First-principles data

* W₃Ge₂Si₄ (100) surface [Fmm2, no. 42], slab thickness = 4.6 Å: optB86b-vdW density of states N(E) averaged over approximately E_F ± 0.2 eV 0.648 states/eV per atom
* alpha-titanium (0001) surface, slab thickness = 11.5 Å: WC density of states N(E) averaged over approximately E_F ± 0.2 eV 1.419 states/eV per atom
* rock-salt titanium(III) nitride (110) surface [Fm-3m, no. 225], slab thickness = 10.4 Å: DFT (PBEsol) density of states N(E) averaged over approximately E_F ± 0.2 eV 0.453 states/eV per atom
* MoW₆ (110) surface [C2/m, no. 12], slab thickness = 13.0 Å: DFT (PBEsol) density of states N(E) averaged over approximately E_F ± 0.2 eV 0.669 states/eV per atom
* Cd2AsBr [P3m1]: PBE+D3(BJ) density of states N(E) averaged over approximately E_F ± 0.2 eV 0.141 states/eV per atom
* VN [P63/mmc], (11-20) surface, 4.1 Å film: DFT (PBE) density of states N(E) averaged over approximately E_F ± 0.2 eV 0.911 states/eV per atom
* L12 Ag₃Mg (111) surface [Pm-3m, no. 221], slab thickness = 9.4 Å: DFT-LDA (remark: doubtful) density of states N(E) averaged over approximately E_F ± 0.2 eV 0.338 states/eV per atom
* Mg₂Pb (dimagnesium plumbide) [P-3m1, no. 164]: DFT (PBEsol) density of states N(E) averaged over approximately E_F ± 0.2 eV 0.324 states/eV per atom, mean Fermi velocity ⟨v_F⟩ 10.40 10⁵ m/s
* Cu₂ThSi₂ (100) surface [I4/mmm, no. 139], slab thickness = 6.1 Å: DFT-LDA (remark: doubtful) density of states N(E) averaged over approximately E_F ± 0.2 eV 0.660 states/eV per atom
* WC-type niobium(III) nitride (11-20) surface, slab thickness = 8.9 Å: WC density of states N(E) averaged over approximately E_F ± 0.2 eV 0.573 states/eV per atom
* rock-salt ZrN [Fm-3m], (110) surface, 6.4 Å film: DFT (PBE) density of states N(E) averaged over approximately E_F ± 0.2 eV 0.471 states/eV per atom
* NbHfC₂ (010) surface [Pmmn, no. 59], slab thickness = 6.9 Å: WC density of states N(E) averaged over approximately E_F ± 0.2 eV 0.279 states/eV per atom
* AlSb (aluminium antimonide) [Cmcm, no. 63], (110) face, slab thickness = 16.7 Å: DFT (PBEsol) density of states N(E) averaged over approximately E_F ± 0.2 eV 0.402 states/eV per atom
* AgCo (11-20) surface [R-3m, no. 166], slab thickness = 8.0 Å: DFT (PBEsol) density of states N(E) averaged over approximately E_F ± 0.2 eV 1.151 states/eV per atom, electron spin polarization in an energy window around E_F -69.79 %, largest on-site spin moment 1.809 μ_B
* GaIn₂S₄ [P3m1, no. 156]: PBEsol+D3(BJ) density of states N(E) averaged over approximately E_F ± 0.2 eV 0.423 states/eV per atom
* Mo2Cr [I4/mmm]: WC density of states N(E) averaged over approximately E_F ± 0.2 eV 0.718 states/eV per atom, mean Fermi velocity ⟨v_F⟩ 5.657 10⁵ m/s
* L11 PdPt (11-20) surface, slab thickness = 5.5 Å: revPBE density of states N(E) averaged over approximately E_F ± 0.2 eV 1.871 states/eV per atom
* HgSbTe₂ [P-6m2, no. 187]: DFT (PBE) (remark: doubtful) density of states N(E) averaged over approximately E_F ± 0.2 eV 0.660 states/eV per atom, mean Fermi velocity ⟨v_F⟩ 4.932 10⁵ m/s
* CuMgO₂ (001) surface [I4₁/amd, no. 141], slab thickness = 9.1 Å: DFT (PBE) density of states N(E) averaged over approximately E_F ± 0.2 eV 0.478 states/eV per atom
* TiMnS₂Br₂ [Pmm2, no. 25]: DFT-LDA density of states N(E) averaged over approximately E_F ± 0.2 eV 0.579 states/eV per atom, electron spin polarization in an energy window around E_F -7.07 %, largest on-site spin moment 4.080 μ_B
* Pt₃Sc₂Si₂ (010) surface [Pbam, no. 55], slab thickness = 4.3 Å: DFT (PBEsol) density of states N(E) averaged over approximately E_F ± 0.2 eV 0.688 states/eV per atom
* TaNbC2 [R-3m], (11-20) surface, 4.7 Å film: DFT-LDA density of states N(E) averaged over approximately E_F ± 0.2 eV 0.619 states/eV per atom
* SnNi₂Sc₂ (100) surface [P4/mbm, no. 127], slab thickness = 3.5 Å: r2SCAN meta-GGA density of states N(E) averaged over approximately E_F ± 0.2 eV 0.687 states/eV per atom
* Nb₂AsP [Imm2, no. 44]: DFT (PBEsol) (remark: doubtful) density of states N(E) averaged over approximately E_F ± 0.2 eV 0.172 states/eV per atom, mean Fermi velocity ⟨v_F⟩ 3.127 10⁵ m/s
* NbScS₄ [P2/m, no. 10], free-standing 2D crystal, thickness 1 layer: DFT (PBE) density of states N(E) averaged over approximately E_F ± 0.2 eV 0.101 states/eV per atom
* In (indium metal) [I4/mmm, no. 139], (001) face, slab thickness = 4.6 Å: DFT (PBEsol) (remark: doubtful) density of states N(E) averaged over approximately E_F ± 0.2 eV 0.811 states/eV per atom
* SrAl4 [I4/mmm], (100) surface, 8.8 Å film: PBE+D3 (remark: doubtful) density of states N(E) averaged over approximately E_F ± 0.2 eV 0.409 states/eV per atom
* NiIrGeSi (010) surface [Pmc2₁, no. 26], slab thickness = 5.9 Å: DFT (PBEsol) (remark: doubtful) density of states N(E) averaged over approximately E_F ± 0.2 eV 0.552 states/eV per atom
* Ti₆CN₅ (010) surface [C2/m, no. 12], slab thickness = 9.0 Å: r2SCAN meta-GGA density of states N(E) averaged over approximately E_F ± 0.2 eV 0.401 states/eV per atom
* PtNi3Al4 [Cmmm], (100) surface, 5.8 Å film: DFT (PBEsol) density of states N(E) averaged over approximately E_F ± 0.2 eV 0.501 states/eV per atom
* CsCl-type NiAl (110) surface, slab thickness = 10.2 Å: DFT (PBE) density of states N(E) averaged over approximately E_F ± 0.2 eV 0.491 states/eV per atom
* MoTa, thin film exposing the (010) face, approx. thickness: 14 Å, orientation: {110} (parent cubic basis): r2SCAN meta-GGA density of states N(E) averaged over approximately E_F ± 0.2 eV 0.735 states/eV per atom